Calculated properties

Compound	System	Functional	Remark	Equilibrium defect charge state for EF at the monoclinic HfO2 VBM [e]	Defect charge state favoured when the Fermi level sits at the conduction-band minimum of m-HfO2 [e]
an O vacancy with added N near the interface of monoclinic HfO2(001) on amorphous SiO2	5.9 Å into the monoclinic HfO2 from interface 1	TASK	one site in one model; shallow levels aren't counted	3	-1